Calculations on the gas-phase oxidative addition Ru(C2H5)Cp(CO) + HI → RuH(C2H5)CpI(CO) with ωB97M-V//ωB97X-D3(BJ) yield an Eckart tunneling correction factor for the highest transition state at 100 °C of 1.4, an Eckart tunneling correction factor for the highest transition state at 200 °C of 1.2, an Eckart tunneling correction factor for the highest transition state at 300 °C of 1.2 and an Eckart tunneling correction factor for the highest transition state at 400 °C of 1.1. Calculations on the gas-phase reaction MoO2Br2 + SiF(OH)(OSiH3)2 → MoO2(OSiF(OSiH3)2)Br + HBr (second reactant: a molecular model of a silanol beside a fluoride; surface modeled: silica) with ωB97M-V//ωB97X-D3(BJ) yield an Eckart tunneling correction factor for the highest transition state at 100 °C of 1.3, an Eckart tunneling correction factor for the highest transition state at 200 °C of 1.2, an Eckart tunneling correction factor for the highest transition state at 300 °C of 1.1 and an Eckart tunneling correction factor for the highest transition state at 400 °C of 1.1. With ωB97M-V//ωB97X-D3(BJ), we obtain for the gas-phase ligand exchange Ru(C2H5)Cp(CO)2 + SiH2Cl2 → RuCpCl(CO)2 + SiH2ClCH2CH3 an Eckart tunneling correction factor for the highest transition state at 100 °C of 1, an Eckart tunneling correction factor for the highest transition state at 200 °C of 1, an Eckart tunneling correction factor for the highest transition state at 300 °C of 1 and an Eckart tunneling correction factor for the highest transition state at 400 °C of 1. Calculations on the gas-phase reaction MoCl5 + HOSiH2OSiH2OH → Mo(OSiH2OSiH2OH)Cl4 + HCl (second reactant: a molecular model of a pair of neighbouring silanols; surface modeled: silica) with ωB97M-V//ωB97X-D3(BJ) yield an Eckart tunneling correction factor for the highest transition state at 100 °C of 1, an Eckart tunneling correction factor for the highest transition state at 200 °C of 1, an Eckart tunneling correction factor for the highest transition state at 300 °C of 1 and an Eckart tunneling correction factor for the highest transition state at 400 °C of 1. With ωB97M-V//ωB97X-D3(BJ), we obtain for the formation of MoO(SiH₂Cl)Cl₂ from MoOCl₃ and SiH₂ via gas-phase insertion an Eckart tunneling correction factor for the highest transition state at 100 °C of 1, an Eckart tunneling correction factor for the highest transition state at 200 °C of 1, an Eckart tunneling correction factor for the highest transition state at 300 °C of 1 and an Eckart tunneling correction factor for the highest transition state at 400 °C of 1. Calculations on the gas-phase protolysis WOCl4 + (CH3)2NNH2 → WO(CH3N(CH3)NH)Cl3 + HCl with ωB97M-V//ωB97X-D3(BJ) yield an Eckart tunneling correction factor for the highest transition state at 100 °C of 1, an Eckart tunneling correction factor for the highest transition state at 200 °C of 1, an Eckart tunneling correction factor for the highest transition state at 300 °C of 1 and an Eckart tunneling correction factor for the highest transition state at 400 °C of 1. Calculations on the gas-phase reaction Ru(chd)(CO)2 + Si(OOH)(OSiH3)3 → RuH(OOSi(OSiH3)3)(chd)(CO)2 (second reactant: a molecular model of a hydroperoxide; surface modeled: silica; chd: 1,3-cyclohexadiene) with ωB97M-V//ωB97X-D3(BJ) yield an Eckart tunneling correction factor for the highest transition state at 100 °C of 2.7, an Eckart tunneling correction factor for the highest transition state at 200 °C of 1.8, an Eckart tunneling correction factor for the highest transition state at 300 °C of 1.5 and an Eckart tunneling correction factor for the highest transition state at 400 °C of 1.3. Calculations on the gas-phase reaction Al(CH3CH(CH3)O)(CH3)2 + SiF(OH)(OSiH3)2 → Al(OSiF(OSiH3)2)(CH3CH(CH3)O)(CH3) + CH4 (second reactant: a molecular model of a silanol beside a fluoride; surface modeled: silica) with ωB97M-V//ωB97X-D3(BJ) yield an Eckart tunneling correction factor for the highest transition state at 100 °C of 1, an Eckart tunneling correction factor for the highest transition state at 200 °C of 1, an Eckart tunneling correction factor for the highest transition state at 300 °C of 1 and an Eckart tunneling correction factor for the highest transition state at 400 °C of 1.